Simulation summary

Calculations on the (101) surface plane of CrTi4Ge3 [I4/mcm, tetragonal] (8.8 Å film) with HSE12s yield an electron work function of 3.98 eV. With HSE06, we obtain for the (010) surface of NiTi [Pnma] (4.1 Å film) a calculated band gap Eg of 0.00 eV. Experiment gives bulk NiTi (austenite, Pm-3m) a band gap of 0 eV (metallic, no gap). Calculations on a sheet of PbGeI4 [C2/m] (4 layers) with r²SCAN+rVV10 yield an electron affinity (EA) of 3.82 eV. Calculations on indium on the strontium site in Cu3Sr2O5 [Cmmm, orthorhombic] (1 in 8) with HSE06 (remark: doubtful: the cells may differ in a second way, such as a distortion that only some of them made, so their differences needn't come from the stated change) yield an average DOS within approximately ±0.4 eV of the Fermi level of 0.170 states/eV per atom. With PBEsol, we obtain for the (111) surface plane of Pd3V [Pm-3m, cubic] (11.1 Å film) a calculated band gap Eg of 0.00 eV. With HSE06, we obtain for NiIr2Fe [I-4m2, tetragonal] an average DOS within approximately ±0.2 eV of the Fermi level of 0.406 states/eV per atom, a spin polarisation in the vicinity of the Fermi level of 36.84 % and a largest single-site spin moment (m_max) of 3.440 μB. With GAM, we obtain for titanium on the tantalum site in GaCuTa4 [P4/mcc, tetragonal] (1 in 16) an average DOS within approximately ±0.4 eV of the Fermi level of 0.742 states/eV per atom. With rev-vdW-DF2, we obtain for Sb2SSe2 [R-3m] a volume of 26.1 Å³ per atom. With HSE06, we obtain for the (101) surface plane of SnHg2Rb2I4 [I4/mmm, tetragonal] (12.5 Å film) a calculated band gap Eg of 0.96 eV. With HSE06, we obtain for Al substituting for Zn (site 1 of 3) in Mg3La2Zn3 [R3m] (1 in 12) a substitutional energy of 0.14 eV. Calculations on the (110) surface plane of Pb5S3Se2 [I4/mmm, tetragonal] (12.0 Å film) with HSE06 yield a calculated lowest direct bandgap of 1.784 eV. Calculations on the (100) surface plane of AlCo2Zr2 [P4/mbm, tetragonal] (13.7 Å film) with PBEsol yield an electron work function of 3.61 eV. Calculations on the (110) surface of Nb8W [I4/mmm] (20.8 Å film) with HSE06 yield an average DOS within approximately ±0.2 eV of the Fermi level of 1.027 states/eV per atom. Calculations on the (110) surface plane of Al3CuAg [I4mm, tetragonal] (5.9 Å film) with HSE06 yield an electron work function of 4.38 eV. With SevenNet-0 (machine-learned potential), we obtain for the (11-20) surface plane of La2SbSe [R-3m, rhombohedral] (11.1 Å film) a γ_surf of 0.75 J/m². Calculations on the neutral oxygen interstitial in Si7CGe6 [R3, rhombohedral] (28-atom cell, from the pure elements) with PBEsol yield a defect formation enthalpy ΔHf of -2.17 eV.